First-principles data

| Compound | Functional | Remark | Result |
|---|---|---|---|
| ZnCl₂(100) (Pna2₁) deposited on CaHBr(001) (P4/nmm), lattice match 2 | r²SCAN+rVV10 | - | work of separation 0.208 J/m²; shortest distance across the interface 3.45 Å; interfacial dipole -0.00724 eV |
| TaB₂(101̄2) (P6/mmm) deposited on KHgF₃(110) (Pm3̄m) | r²SCAN+rVV10 | this method failed a lab check: work of separation | work of separation 3.22 J/m² |
| Ag(111) (Fm3̄m) deposited on Ta₃AlC₂(0001) (P6₃/mmc) | r²SCAN+rVV10 | - | work of separation 3.30 J/m²; shortest distance across the interface 2.67 Å; Φ(Ag) − Φ(Ta₃AlC₂) -0.669 eV |
| Fm-3m Co2FeAl(111) on P63/mmc Ru(0001) | r²SCAN+rVV10 | - | work of separation 4.49 J/m²; shortest distance across the interface 2.32 Å; Φ(Co₂FeAl) − Φ(Ru) -1.01 eV |
| GeO₂(100) (P4₂/mnm) deposited on TiS₂(0001) (P3̄m1) | r²SCAN+rVV10 | - | work of separation 0.295 J/m²; shortest distance across the interface 3.09 Å; interfacial dipole 0.242 eV |
| Al(110) (Fm3̄m) deposited on Pt₂Si(112) (I4/mmm), lattice match 3 | r²SCAN+rVV10 | - | work of separation 3.05 J/m²; shortest distance across the interface 2.46 Å; Φ(Al) − Φ(Pt₂Si) -1.11 eV |
| YVO₄(100) (I4₁/amd) deposited on NbO₂(100) (I4₁/a) | r²SCAN+rVV10 | - | work of separation 0.823 J/m²; shortest distance across the interface 2.05 Å; interfacial dipole 0.910 eV |
| Mg(0001) (P6₃/mmc) deposited on MnSb(101̄0) (P6₃/mmc) | r²SCAN+rVV10 | - | work of separation 1.07 J/m²; shortest distance across the interface 2.81 Å; Φ(Mg) − Φ(MnSb) -0.818 eV |
| Pd(100) (Fm3̄m) deposited on Ba₄As₂O(001) (I4/mmm) | r²SCAN+rVV10 | this method failed a lab check: work of separation | work of separation 1.86 J/m² |
| R-3m Ba3As2O8(0001) on R-3m Ba3V2O8(0001) | r²SCAN+rVV10 | - | work of separation 1.39 J/m²; shortest distance across the interface 2.80 Å; interfacial dipole 0.0778 eV |
| P-3m1 HfS2(0001) on I41/amd GdVO4(100) | r²SCAN+rVV10 | - | work of separation 0.337 J/m²; shortest distance across the interface 2.90 Å; interfacial dipole -0.255 eV |
| Y₂C(0001) (R3̄m) deposited on TaC(100) (Fm3̄m) | r²SCAN+rVV10 | - | work of separation 2.66 J/m²; shortest distance across the interface 2.54 Å; Φ(Y₂C) − Φ(TaC) 0.374 eV |
| SnSe₂(0001) (P3̄m1) deposited on GeSe(100) (Pnma) | r²SCAN+rVV10 | - | work of separation 0.321 J/m²; shortest distance across the interface 3.29 Å; interfacial dipole 0.647 eV |
| TlI(010) (Cmcm) deposited on SrSb₂O₆(101̄1) (P3̄1m) | r²SCAN+rVV10 | - | work of separation 0.403 J/m²; shortest distance across the interface 2.67 Å; interfacial dipole -0.501 eV |
| ScPd₃(111) (Pm3̄m) deposited on Au(111) (Fm3̄m) | r²SCAN+rVV10 | - | work of separation 3.25 J/m²; shortest distance across the interface 2.80 Å; Φ(ScPd₃) − Φ(Au) -0.714 eV |
| MgI₂(011̄1) (P3̄m1) deposited on NaErS₂(101̄4) (R3̄m) | r²SCAN+rVV10 | - | work of separation 0.485 J/m²; shortest distance across the interface 2.49 Å; interfacial dipole 0.711 eV |
| Be(0001) (P6₃/mmc) deposited on Mg₄Nb₂O₉(0001) (P3̄c1) | r²SCAN+rVV10 | this method failed a lab check: work of separation | work of separation 0.496 J/m² |
| Sc₂C(011̄1) (P3̄m1) deposited on Y₂SiO₅(101̄) (C2/c) | r²SCAN+rVV10 | this method failed a lab check: work of separation | work of separation 1.58 J/m² |
| Ba₃Nb₂O₈(0001) (R3̄m) deposited on SiC(111)B (F4̄3m) | r²SCAN+rVV10 | - | work of separation 1.87 J/m²; shortest distance across the interface 1.66 Å |
| Pt(111) (Fm3̄m) deposited on InBO₃(101̄1) (R3̄c), lattice match 2 | r²SCAN+rVV10 | this method failed a lab check: work of separation | work of separation 1.11 J/m² |
| Bi₂OS₂(001) (P4/nmm) deposited on GaAs(110) (F4̄3m), lattice match 2 | r²SCAN+rVV10 | - | work of separation 0.467 J/m²; shortest distance across the interface 2.47 Å; interfacial dipole -0.119 eV |
| Ca₄P₂O(101) (I4/mmm) deposited on Ba₂CaWO₆(110) (I4/m) | r²SCAN+rVV10 | - | work of separation 1.42 J/m²; shortest distance across the interface 2.32 Å; interfacial dipole -0.0509 eV |
| GaGeTe(0001) (R3̄m) deposited on SrGa₂Te₄(010) (Cccm) | r²SCAN+rVV10 | - | work of separation 0.266 J/m²; shortest distance across the interface 3.45 Å; interfacial dipole 0.0502 eV |
| Fm-3m Rh(111) on P-6m2 WN(0001), fit 4 | r²SCAN+rVV10 | - | work of separation 6.47 J/m²; shortest distance across the interface 2.35 Å; Φ(Rh) − Φ(WN) -0.115 eV |
| Ti₃AlN(100) (Pm3̄m) deposited on Mg₂SiO₄(101) (Pnma) | r²SCAN+rVV10 | this method failed a lab check: work of separation | work of separation 1.54 J/m² |
| NdTe(100) (Fm3̄m) deposited on ScAl₃(100) (Pm3̄m) | r²SCAN+rVV10 | - | work of separation 1.31 J/m²; shortest distance across the interface 3.05 Å; Φ(NdTe) − Φ(ScAl₃) -1.45 eV |
| AlP(110) (F4̄3m) deposited on MgBr₂(0001) (P3̄m1) | r²SCAN+rVV10 | - | work of separation 0.164 J/m²; shortest distance across the interface 3.61 Å; interfacial dipole 0.126 eV |
| ZrB₂(101̄1) (P6/mmm) deposited on ZnSe(110) (F4̄3m) | r²SCAN+rVV10 | this method failed a lab check: work of separation | work of separation 1.45 J/m² |
| LaOF(100) (P4/nmm) deposited on WSe₂(0001) (P6₃/mmc), lattice match 2 | r²SCAN+rVV10 | - | work of separation 0.363 J/m²; shortest distance across the interface 3.25 Å; interfacial dipole -0.302 eV |
| CaTe(100) (Fm3̄m) deposited on Cu₂MgSiS₄(010) (Pmn2₁) | r²SCAN+rVV10 | - | work of separation 0.362 J/m²; shortest distance across the interface 2.63 Å; interfacial dipole -0.356 eV |
| Ti(101̄1) (P6₃/mmc) deposited on LaMg(100) (Pm3̄m) | r²SCAN+rVV10 | - | work of separation 2.31 J/m²; shortest distance across the interface 2.77 Å; Φ(Ti) − Φ(LaMg) 1.50 eV |
| MoTe₂(0001) (P6₃/mmc) deposited on ZnCl₂(010) (Pna2₁) | r²SCAN+rVV10 | - | work of separation 0.191 J/m²; shortest distance across the interface 3.64 Å; interfacial dipole -0.140 eV |